## BiCu₂Sr₂Sb [#12]
PBEsol results
mean atomic volume: 25.9 Å³ per atom

## SnNb₆Hf₆Si₃ [#148]
PBEsol results
mean atomic volume: 18.0 Å³ per atom

## V5Au [P2/m]
HISS+SOC results
mean atomic volume: 13.5 Å³ per atom

## PtLuP [#187]
PBEsol results
mean atomic volume: 17.8 Å³ per atom

## Ca3Ag3As2P [P-62m]
revTPSS results
mean atomic volume: 20.6 Å³ per atom

## RhNiF₆ [#148]
PET-OMat-S (machine-learned potential) results
mean atomic volume: 12.6 Å³ per atom

## Ge11C [C2]
PET-MAD-S 1.6 (machine-learned potential) results
mean atomic volume: 19.2 Å³ per atom

## Al₃Ga₃SbP₂As₃ [#8]
GFN1-xTB (tight binding) results
mean atomic volume: 23.0 Å³ per atom

## AuAg₃Pd₂Cr₂ [#69]
PBEsol results
mean atomic volume: 15.6 Å³ per atom

## Cd₅ZnO₆ [#157]
PBEsol results
mean atomic volume: 15.3 Å³ per atom

## ZnGeSbP [I212121]
optB88-vdW results
mean atomic volume: 25.3 Å³ per atom

## GdBaO₃ [#167]
PBEsol results
mean atomic volume: 16.2 Å³ per atom